{"formula": "low-density a-InGaZnO4 model with ρ = 4.75 g·cm⁻³", "case": "O atom (neighbours Ga at 1.86 Å (which has 4 O), Zn at 2.06 Å (3 O), Zn at 2.09 Å (4 O), In at 2.20 Å (4 O); 6.91 Å from the defect) at an O vacancy (charge +1; the missing O was bonded to 1 In, 1 Ga and 2 Zn; nearest metals Ga at 2.0 Å, In at 2.1 Å, Zn at 2.7 Å, Zn at 2.8 Å and In at 3.3 Å)", "xc": "r2SCAN", "remark": "a learned potential made the glass; this form is never the stable one in HSE06", "s-projected atomic spin population (PAW sphere) [electrons]": 0.008, "np↑ − np↓ within the atomic PAW sphere [electrons]": 0.048}
{"formula": "a-InGaO (In:Ga = 1:5)", "case": "O atom (neighbours Ga at 1.83 Å (which has 4 O), Ga at 1.87 Å (3 O), Ga at 1.95 Å (5 O); 3.24 Å from the defect) at an O vacancy holding one H (charge 0; as H on metal; the missing O was bonded to 3 Ga; nearest metals Ga at 1.9 Å, Ga at 1.9 Å, Ga at 2.5 Å, Ga at 3.3 Å and Ga at 3.5 Å)", "xc": "LAK on r2SCAN geometries", "remark": "a learned potential made the glass; this form is never the stable one in HSE06", "s-projected atomic spin population (PAW sphere) [electrons]": 0.006, "np↑ − np↓ within the atomic PAW sphere [electrons]": 0.046}
{"formula": "amorphous phase of In-Ga-Zn-O with 1:1:2 cation stoichiometry", "case": "O atom (neighbours Ga at 1.83 Å (which has 4 O), In at 2.03 Å (4 O), In at 2.14 Å (6 O); 4.2 Å from the defect) at an O vacancy holding one H (charge 0; as H on metal; the missing O was bonded to 1 In and 2 Zn; nearest metals Zn at 1.7 Å, Zn at 2.0 Å, In at 2.3 Å, Zn at 3.0 Å and Zn at 3.1 Å)", "xc": "r2SCAN", "remark": "a learned potential made the glass; this form is never the stable one in HSE06", "s-projected atomic spin population (PAW sphere) [electrons]": 0.004, "np↑ − np↓ within the atomic PAW sphere [electrons]": 0.059}
{"formula": "amorphous Ga-Zn oxide (Ga:Zn = 1:2)", "case": "H atom (neighbours Ga at 1.58 Å (which has 3 O); nearest O at 2.70 and 2.71 Å) at an O vacancy holding one H (charge 0; as H on metal; the missing O was bonded to 2 Ga and 1 Zn; nearest metals Ga at 1.7 Å, Ga at 2.0 Å, Zn at 2.1 Å, Zn at 2.5 Å and Zn at 3.4 Å)", "xc": "LAK on r2SCAN geometries", "remark": "a learned potential made the glass; this form is never the stable one in HSE06", "s-projected atomic spin population (PAW sphere) [electrons]": 0.018}
{"formula": "amorphous phase of In-Ga-Zn-O with 1:2:1 cation stoichiometry", "case": "Ga atom (neighbours O at 1.83, 1.88 and 1.94 Å; nearest metal Zn at 2.96 Å; 1.9 Å from the defect) with the most spin in its sphere at an O vacancy (charge +1; the missing O was bonded to 3 Ga; nearest metals Ga at 1.8 Å, Ga at 1.9 Å, Ga at 2.2 Å, Zn at 2.8 Å and Ga at 3.5 Å)", "xc": "LAK on r2SCAN geometries", "remark": "a learned potential made the glass; this form is never the stable one in HSE06", "s-projected atomic spin population (PAW sphere) [electrons]": 0.139, "np↑ − np↓ within the atomic PAW sphere [electrons]": 0.125, "nd↑ − nd↓ in the atom's PAW sphere [electrons]": 0.005}
{"formula": "amorphous In-Ga-Zn oxide (In:Ga:Zn = 2:3:1)", "case": "In atom (neighbours O at 2.04, 2.09, 2.09 and 2.20 Å; H at 2.08 Å; nearest metal In at 3.16 Å; 2.08 Å from the defect) at an O vacancy holding one H (charge 0; as H on metal; the missing O was bonded to 3 In; nearest metals In at 2.0 Å, In at 2.1 Å, Ga at 2.4 Å, In at 2.6 Å and Ga at 3.1 Å)", "xc": "LAK on r2SCAN geometries", "remark": "a learned potential made the glass; it may ionize in a larger cell; this form is never the stable one in HSE06", "s-projected atomic spin population (PAW sphere) [electrons]": 0.002, "np↑ − np↓ within the atomic PAW sphere [electrons]": 0.002, "nd↑ − nd↓ in the atom's PAW sphere [electrons]": 0.001}
{"formula": "a-GaZnO (Ga:Zn = 2:1)", "case": "Ga atom (neighbours O at 1.86, 1.94, 1.98 and 2.03 Å; H at 1.86 Å; nearest metal Zn at 2.88 Å; 1.86 Å from the defect) with the most spin in its sphere at an O vacancy holding two H (charge +1; as H2; the missing O was bonded to 2 Ga and 2 Zn; nearest metals Ga at 2.2 Å, Ga at 2.3 Å, Zn at 2.3 Å, Zn at 2.4 Å and Zn at 3.4 Å)", "xc": "LAK on r2SCAN geometries", "remark": "a learned potential made the glass; this form is never the stable one in HSE06", "s-projected atomic spin population (PAW sphere) [electrons]": 0.065, "np↑ − np↓ within the atomic PAW sphere [electrons]": 0.057, "nd↑ − nd↓ in the atom's PAW sphere [electrons]": 0.017}
{"formula": "amorphous phase of In-Ga-Zn-O with 1:4:1 cation stoichiometry", "case": "Zn atom (neighbours O at 1.92, 1.98 and 2.03 Å; nearest metal Ga at 2.62 Å; 2.28 Å from the defect) at an O vacancy holding one H (charge 0; as H on metal; the missing O was bonded to 1 In, 1 Ga and 1 Zn; nearest metals Zn at 2.3 Å, Ga at 2.4 Å, In at 2.6 Å, Ga at 2.9 Å and Zn at 3.1 Å)", "xc": "HSE06 on r2SCAN geometries", "remark": "a learned potential made the glass; this form is never the stable one in HSE06", "s-projected atomic spin population (PAW sphere) [electrons]": 0.048, "np↑ − np↓ within the atomic PAW sphere [electrons]": 0.049, "nd↑ − nd↓ in the atom's PAW sphere [electrons]": 0.011}
{"formula": "a-InZnO (In:Zn = 1:3)", "case": "Zn atom (neighbours O at 1.85, 1.87 and 2.04 Å; nearest metal Zn at 2.87 Å; 2.71 Å from the defect) at an O vacancy holding one H (charge 0; as H on metal; the missing O was bonded to 4 Zn; nearest metals Zn at 1.9 Å, Zn at 2.1 Å, Zn at 2.1 Å, Zn at 2.7 Å and Zn at 3.3 Å)", "xc": "HSE06 on r2SCAN geometries", "remark": "a learned potential made the glass; the structure isn't a minimum in HSE06; it may ionize in a larger cell; this form is never the stable one in HSE06", "s-projected atomic spin population (PAW sphere) [electrons]": 0.026, "np↑ − np↓ within the atomic PAW sphere [electrons]": 0.036, "nd↑ − nd↓ in the atom's PAW sphere [electrons]": 0.012}
{"formula": "amorphous phase of In-Ga-Zn-O with 2:1:1 cation stoichiometry", "case": "In atom (neighbours O at 2.12, 2.15, 2.19, 2.21 and 2.38 Å; nearest metal In at 3.13 Å; 2.16 Å from the defect) at an O vacancy holding one H (charge 0; as H on metal; the missing O was bonded to 2 In and 1 Ga; nearest metals In at 1.7 Å, Ga at 2.0 Å, In at 2.2 Å, Zn at 3.8 Å and In at 3.9 Å)", "xc": "r2SCAN", "remark": "a learned potential made the glass; it may ionize in a larger cell; this form is never the stable one in HSE06", "s-projected atomic spin population (PAW sphere) [electrons]": 0.063, "np↑ − np↓ within the atomic PAW sphere [electrons]": 0.045, "nd↑ − nd↓ in the atom's PAW sphere [electrons]": 0.009}
{"formula": "a-InZnO (In:Zn = 1:2)", "case": "H atom (neighbours Zn at 1.63 Å (which has 3 O), Zn at 1.75 Å (3 O); nearest O at 2.62 and 2.75 Å) at an O vacancy holding one H (charge 0; as H on metal; the missing O was bonded to 1 In and 3 Zn; nearest metals Zn at 2.0 Å, Zn at 2.3 Å, Zn at 2.3 Å, In at 2.4 Å and Zn at 2.7 Å)", "xc": "HSE06 on r2SCAN geometries", "remark": "a learned potential made the glass; it may ionize in a larger cell; this form is never the stable one in HSE06", "s-projected atomic spin population (PAW sphere) [electrons]": 0.006}